A neutral Ti monovacancy in rock-salt titanium nitride (32-atom cell) was studied in DFT (PBEsol), where its average outward relaxation of the first-neighbor shell around the defect equals 0.035 angstrom and its maximum host-atom displacement equals 0.058 angstrom.

Within DFT (PBEsol), a neutral Mo monovacancy in trigonal WMoN2 in #156 (36-atom cell) is found to have an average outward relaxation of the first-neighbor shell around the defect of 0.049 angstrom and a maximum host-atom displacement of 0.260 angstrom.

Within DFT (PBE), a neutral H monovacancy (site 1 of 3) in monoclinic Ba2H6CoO6 in #14 (30-atom cell) is found to have an average outward relaxation of the first-neighbor shell around the defect of 0.303 angstrom and a maximum host-atom displacement of 0.385 angstrom.

Within DFT (PBE), neutral antisite Al on the P sublattice in tetragonal Al2PSb in #115 (32-atom cell) is found to have an average outward relaxation of the first-neighbor shell around the defect of 0.152 angstrom and a maximum host-atom displacement of 0.263 angstrom.

Within DFT (r2SCAN), a neutral Zn monovacancy (next to 4 S) in trigonal Mg3Zn3S5Se in #156 (36-atom cell) is found to have an average outward relaxation of the first-neighbor shell around the defect of 0.079 angstrom and a maximum host-atom displacement of 0.147 angstrom.

Within DFT (PBEsol), a neutral O monovacancy (next to 1 Ge and 2 Ti) in orthorhombic GeTiO4 in #65 (24-atom cell) is found to have an average outward relaxation of the first-neighbor shell around the defect of -0.151 angstrom and a maximum host-atom displacement of 0.692 angstrom.

A neutral Zn vacancy in Cd3ZnTe4 in P3m1 (32-atom cell) was studied in DFT (PBE), where its average outward relaxation of the first-neighbor shell around the defect equals -0.060 angstrom and its maximum host-atom displacement equals 0.310 angstrom.

Within DFT (PBEsol), neutral antisite Ni on the Co sublattice in tetragonal CoPtNi in #107 (27-atom cell) is found to have an average outward relaxation of the first-neighbor shell around the defect of 0.015 angstrom and a maximum host-atom displacement of 0.046 angstrom.